At the r²SCAN+rVV10 level, the reaction MoCl5 → MoCl4* + Cl* at a full inhibitor layer of octylphosphonic acid (bound by OctPO3H2 → PC8H18O3* + ½ H2; 5.0 per nm²) on TiN (100), bare (1.78 nm² cell) (remark: an unconfirmed saddle) shows a reacting Mo-Cl distance at the transition state of 3.01 Å and a reacting Cl-Ti distance at the transition state of 2.92 Å.